At the TASK level, PdPtSi2S6 in Cm, #8 shows a strong-absorption onset (α = 10 μm⁻¹) of 2.751 eV, an optical reflectance for 589 nm light of 24.42 %, a real part of the complex refractive index at 589 nm of 2.948, an absorption index k at 589 nm of 0.120, a real part of the complex refractive index at 193 nm of 2.385 and an absorption index k at 193 nm of 1.153.

According to WC, AlGaSeSTe in Cc, #9 has a strong-absorption onset (α = 10 μm⁻¹) of 2.563 eV, an optical reflectance for 589 nm light of 27.88 %, a real part of the complex refractive index at 589 nm of 3.231, an absorption index k at 589 nm of 0.141, a real part of the complex refractive index at 193 nm of 1.839 and an absorption index k at 193 nm of 2.077.

At the DFT (LDA) level, Ba4SnS5 in I4/m, #87 shows a strong-absorption onset (α = 10 μm⁻¹) of 1.700 eV, a real part of the complex refractive index at 589 nm of 2.639, a real part of the complex refractive index at 193 nm of 1.927 and an absorption index k at 193 nm of 1.637.

At the DFT (r2SCAN) level, Mg4N2HF in Imma shows a strong-absorption onset (α = 10 μm⁻¹) of 4.118 eV, an optical reflectance for 589 nm light of 13.34 %, a real part of the complex refractive index at 589 nm of 2.150, an absorption index k at 589 nm of 0.039, a real part of the complex refractive index at 193 nm of 1.908 and an absorption index k at 193 nm of 1.088.

At the DD-RSH-CAM level, RbICl6 in R-3m, #166 shows a strong-absorption onset (α = 10 μm⁻¹) of 4.106 eV, an optical reflectance for 589 nm light of 13.00 %, a real part of the complex refractive index at 589 nm of 2.128, an absorption index k at 589 nm of 0.000, a real part of the complex refractive index at 193 nm of 1.634 and an absorption index k at 193 nm of 1.808.

According to AK13, Mg5BeS3Te3 in Cm, #8 has a strong-absorption onset (α = 10 μm⁻¹) of 4.919 eV, an optical reflectance for 589 nm light of 12.52 %, a real part of the complex refractive index at 589 nm of 2.095, an absorption index k at 589 nm of 0.000, a real part of the complex refractive index at 193 nm of 2.793 and an absorption index k at 193 nm of 1.720.

According to hybrid DFT (HSE06), SrCaSb2O2Se3 in Cm, #8 has a strong-absorption onset (α = 10 μm⁻¹) of 1.775 eV, an optical reflectance for 589 nm light of 41.27 %, a real part of the complex refractive index at 589 nm of 4.263, an absorption index k at 589 nm of 1.156, a real part of the complex refractive index at 193 nm of 1.790 and an absorption index k at 193 nm of 1.459.

According to TASK, Bi2TaNbO8 in P2, #3 has a strong-absorption onset (α = 10 μm⁻¹) of 3.965 eV, an optical reflectance for 589 nm light of 16.55 %, a real part of the complex refractive index at 589 nm of 2.372, an absorption index k at 589 nm of 0.000, a real part of the complex refractive index at 193 nm of 2.473 and an absorption index k at 193 nm of 1.264.

At the DFT-PBEsol level, Ag4SiGeS6 in Cm, #8 shows a strong-absorption onset (α = 10 μm⁻¹) of 1.730 eV, an optical reflectance for 589 nm light of 26.11 %, a real part of the complex refractive index at 589 nm of 2.952, an absorption index k at 589 nm of 0.602, a real part of the complex refractive index at 193 nm of 2.124 and an absorption index k at 193 nm of 1.651.

At the TM level, ThTlAuSe3 in Cmcm, #63 shows a strong-absorption onset (α = 10 μm⁻¹) of 2.222 eV, an optical reflectance for 589 nm light of 36.81 %, a real part of the complex refractive index at 589 nm of 4.063, an absorption index k at 589 nm of 0.293, a real part of the complex refractive index at 193 nm of 1.858 and an absorption index k at 193 nm of 1.860.

According to hybrid DFT (HSE06), Zn6Te5Se in I222, #23 has a strong-absorption onset (α = 10 μm⁻¹) of 2.787 eV, an optical reflectance for 589 nm light of 31.80 %, a real part of the complex refractive index at 589 nm of 3.583, an absorption index k at 589 nm of 0.111, a real part of the complex refractive index at 193 nm of 1.558 and an absorption index k at 193 nm of 2.384.

At the DFT (r2SCAN) level, Pb8Se3Te5 in P2/m shows a strong-absorption onset (α = 10 μm⁻¹) of 1.539 eV, an optical reflectance for 589 nm light of 60.96 %, a real part of the complex refractive index at 589 nm of 6.577, an absorption index k at 589 nm of 3.159, a real part of the complex refractive index at 193 nm of 1.157 and an absorption index k at 193 nm of 1.200.

According to DFT (r2SCAN), Al2SeSTe in Cc has a strong-absorption onset (α = 10 μm⁻¹) of 3.322 eV, an optical reflectance for 589 nm light of 19.28 %, a real part of the complex refractive index at 589 nm of 2.565, an absorption index k at 589 nm of 0.000, a real part of the complex refractive index at 193 nm of 2.182 and an absorption index k at 193 nm of 2.029.

According to DFT-PBEsol, CuAgHgSiSe2Te2 in Aem2 has a strong-absorption onset (α = 10 μm⁻¹) of 1.331 eV, an optical reflectance for 589 nm light of 35.25 %, a real part of the complex refractive index at 193 nm of 1.736 and an absorption index k at 193 nm of 2.074.

At the DFT (r2SCAN) level, Mg2Sn3GeO6 in Cm shows a strong-absorption onset (α = 10 μm⁻¹) of 2.718 eV, an optical reflectance for 589 nm light of 18.57 %, a real part of the complex refractive index at 589 nm of 2.514, an absorption index k at 589 nm of 0.000, a real part of the complex refractive index at 193 nm of 1.739 and an absorption index k at 193 nm of 1.182.

According to DFT-PBEsol, O-site S (site 1 of 2) in YGe2TaO8 in I-4m2, #119 (12.5% S substitution) has a strong-absorption onset (α = 10 μm⁻¹) of 2.833 eV, an optical reflectance for 589 nm light of 18.57 %, a real part of the complex refractive index at 589 nm of 2.514, an absorption index k at 589 nm of 0.000, a real part of the complex refractive index at 193 nm of 2.273 and an absorption index k at 193 nm of 1.108.

At the DFT-PBEsol level, Mg4CdHg5S2Se8 in Pm, #6 shows a strong-absorption onset (α = 10 μm⁻¹) of 1.877 eV, an optical reflectance for 589 nm light of 26.24 %, a real part of the complex refractive index at 589 nm of 2.987, an absorption index k at 589 nm of 0.548, a real part of the complex refractive index at 193 nm of 2.137 and an absorption index k at 193 nm of 1.628.

According to DFT (r2SCAN), Na2AlBS4 in C2, #5 has a strong-absorption onset (α = 10 μm⁻¹) of 4.807 eV, an optical reflectance for 589 nm light of 14.49 %, a real part of the complex refractive index at 589 nm of 2.230, an absorption index k at 589 nm of 0.000, a real part of the complex refractive index at 193 nm of 2.462 and an absorption index k at 193 nm of 1.608.

According to MS2, KNaCdPbS4 in C2, #5 has a strong-absorption onset (α = 10 μm⁻¹) of 2.253 eV, an optical reflectance for 589 nm light of 23.89 %, a real part of the complex refractive index at 589 nm of 2.902, an absorption index k at 589 nm of 0.158, a real part of the complex refractive index at 193 nm of 1.934 and an absorption index k at 193 nm of 1.453.

At the DFT-PBEsol level, Na5AgAs2 in C2/m, #12 shows a strong-absorption onset (α = 10 μm⁻¹) of 1.458 eV, an optical reflectance for 589 nm light of 36.07 %, a real part of the complex refractive index at 589 nm of 3.350, an absorption index k at 589 nm of 1.428, a real part of the complex refractive index at 193 nm of 0.809 and an absorption index k at 193 nm of 1.591.

At the DSH level, Ca2MgTe3 in Immm, #71 shows a strong-absorption onset (α = 10 μm⁻¹) of 3.606 eV, an optical reflectance for 589 nm light of 21.15 %, a real part of the complex refractive index at 589 nm of 2.703, an absorption index k at 589 nm of 0.000, a real part of the complex refractive index at 193 nm of 1.896 and an absorption index k at 193 nm of 2.518.

According to HSE03, Rh4P4SeS3 in R3, #146 has a strong-absorption onset (α = 10 μm⁻¹) of 2.370 eV, an optical reflectance for 589 nm light of 43.14 %, a real part of the complex refractive index at 589 nm of 4.827, an absorption index k at 589 nm of 0.034, a real part of the complex refractive index at 193 nm of 2.083 and an absorption index k at 193 nm of 2.376.

According to EV93, LiTiRhPb in F-43m, #216 has a strong-absorption onset (α = 10 μm⁻¹) of 1.383 eV, an optical reflectance for 589 nm light of 59.46 %, a real part of the complex refractive index at 589 nm of 4.144, an absorption index k at 589 nm of 3.799, a real part of the complex refractive index at 193 nm of 1.337 and an absorption index k at 193 nm of 2.088.

At the r2SCAN+rVV10 level, Ag3ScAl2O6 in C2/m, #12 shows a strong-absorption onset (α = 10 μm⁻¹) of 3.237 eV, an optical reflectance for 589 nm light of 18.49 %, a real part of the complex refractive index at 589 nm of 2.509, an absorption index k at 589 nm of 0.002, a real part of the complex refractive index at 193 nm of 1.152 and an absorption index k at 193 nm of 1.022.